Simulation summary

| formula | symmetry | system | functional | remark | result |
|---|---|---|---|---|---|
| monoclinic HfO2 | - | interstitial N adjacent to interstitial N | HSE06 | N_i–N_i(+6) may not be converged; N_i can rearrange into a lower defect | binding energy (positive if they attract) (Fermi level at the host's own trapped hole's level) -1.20 eV |
| Bi3(TeO6)(BO3) | P63 | vacant Bi site, growth conditions most conducive to defect formation | r2SCAN with HSE06 band edges | further charges may be stable | formation energy with Fermi level in mid gap 2.56 eV |
| LiSr2Al(CN2)4(11-1) slab | C2/c | LiAl termination above 3 N | r2SCAN | - | outer atoms move out from slab middle (Li) -0.29 Å; outer atoms move out from slab middle (Al) -0.95 Å |
| hexagonal BaAl2O4 | P63 | interstitial H | r2SCAN with HSE06 band edges | - | transition level above valence band (+1/-1) 3.73 eV; transition level below conduction band (+1/-1) 2.07 eV |
| CrGeSbO6(110) slab | P42nm | 3 O termination above Cr2Ge2Sb2O6, from the bulk band edges | HSE06 | - | electron affinity 5.05 eV |
| HfZrCN(0001) slab | R3m | a half-occupied layer of N termination above Hf and, on the other side, a half-occupied layer of N termination above Zr | r2SCAN | - | mean surface energy 2.84 J/m²; mean tensile surface stress averaged over directions -1.3 N/m |
| MgCd3Se4 | P-43m | self-trapped electron | r2SCAN+rVV10 | no self-trapped carrier was found | trapping energy 0.00 eV |
| MgPdO3(10-14) slab | R3c | O termination above O and Pd, from the bulk band edges | r2SCAN | - | ionization potential 8.17 eV |
| Sc2Se3 | Fddd | F replacing Se, site multiplicity 32, Wyckoff letter h, frac. coords 0.12 0.37 0.21 | r2SCAN with HSE06 band edges | further charges may be stable | transition level above valence band (+1/0) 1.44 eV; transition level below conduction band (+1/0) 0.02 eV |
| HoRu2SiC | Cmcm | (112) surface, ending in Ru over Si | r2SCAN | - | outer atoms move out from slab middle (Ru) -0.10 Å |
| delta-GaSe | P63mc | Br replacing Se, crystallographic site 2a located at 0, 0, 0.36 | r2SCAN+rVV10 with HSE06 band edges | - | emission width at 300 K (hole capture at charge 0) 0.45 eV |
| NdSF(101) slab | P4/nmm | S termination above F, from the bulk band edges | HSE06 | 4f levels left out | ionization potential 6.64 eV |
| Gd2Mo4O15 | P-1 | neutral vacant O site, under O-rich conditions, 2i site with fractional coordinates 0.11, 0.88, 0.17 | r2SCAN | - | formation energy 3.19 eV |
| Rb4ThMo4O16 | C2/c | O self-interstitial, growth conditions most conducive to defect formation | r2SCAN with HSE06 band edges | further charges may be stable | formation energy with Fermi level in mid gap 2.03 eV |
| DyMoB4(100) slab | Pbam | B (out of DyMoB) termination above B, DyMoB (out of DyMoB2) and B | r2SCAN | - | work function 4.32 eV |
| NaCaSiO3(OH) | P21 | Na vacancy | r2SCAN with HSE06 band edges | further charges may be stable | transition level above valence band (0/-1) 1.88 eV; transition level below conduction band (0/-1) 4.41 eV |